Calculated properties

amorphous La2Si2O7 network, reaction Si-O + H2 → Si-H + H-O of one molecule with one Si-O bond, at a 1.61 Å scissile bond chosen as representative, where the attacked silicon has 4 O ligands and the leaving oxygen binds 1 Si and 2 La at 95° and 139° to the bond; r2SCAN+rVV10 (remark: this method missed its lab check on reaction energies; a learned potential made the glass; other bonds change too; the search is unsure in glasses with a metal; the attacked bond doesn't fully break); reaction energy relative to the gas-phase molecule and the pristine glass (negative = exothermic) 1.49 eV
β-N4Si3, pair made of Ge incorporated on the Si sublattice and Ge incorporated on the Si sublattice, spin-polarized, total moment 1 μB at charge state -1 and 0 μB at charge state -2, not the lowest-energy structure but a metastable one at charge state -2; DFT (r2SCAN) (remark: one charge is never the lowest (negative U); such values missed their lab check); PL band width W(0 K) for hole capture by the -2 state 0.63 eV
a-In–Ga–Zn–O with cation ratio In:Ga:Zn = 5:1:6, O atom (bonded to 3 In and 1 Zn; 3.50 Å from the defect) at an O vacancy with one H 2.0 Å away (charge -1; as H on metal; the missing O was bonded to 1 In, 1 Ga and 1 Zn; the metals nearest to the vacant site are Zn at 1.6 Å, Ga at 1.7 Å, In at 2.3 Å, Zn at 3.4 Å and In at 3.4 Å); HSE06 on r2SCAN geometries (remark: such values missed their lab check; a learned potential made the glass; it may ionize in a larger cell; metals trap two of the electrons, and in HSE06 such forms are almost never as stable as charge +1); ¹⁷O quadrupolar coupling constant C_Q -3.19 MHz
a-In–Ga–Zn–O with cation ratio In:Ga:Zn = 1:4:1, Ga atom (bonded to 5 O; 3.92 Å from the defect) at an O vacancy holding one H (charge +1; as H on metal; the missing O was bonded to 2 Ga; nearest metals Ga at 1.8 Å, Ga at 2.4 Å, Zn at 2.7 Å, Ga at 2.9 Å and Zn at 3.0 Å); DFT (r2SCAN) (remark: not checked against measurements; a learned potential made the glass; without the cell's charged background, about 0.2 eV higher per unit of positive charge; with the core hole its sign may differ); Ga 1s BE shift (initial state only) vs. mean Ga BE of the defect-free film -0.09 eV; initial-state ΔBE(Ga 1s) vs. the same atom without the defect 0.04 eV